Calculated properties

PBE predicts that a Sb-on-Te substitution (Sb_Te) (site 4 of 8) in MoWTe4 (space group #6) (1 in 16) (remark: doubtful: the k-mesh, or the interpolation on it, may be too coarse) has an electronic density of states near the Fermi level (within about 0.4 eV) of 0.327 states/eV per atom.
PBEsol predicts that an Ag-on-Li substitution (Ag_Li) in VHfLi2O4 (space group #123) (25% Ag) has an electronic density of states near the Fermi level (within about 0.4 eV) of 0.254 states/eV per atom, a DOS spin polarization near EF of 55.28 %, a total spin magnetic moment of the cell of 4.357 μ_B and a largest on-site spin moment of 1.929 μ_B.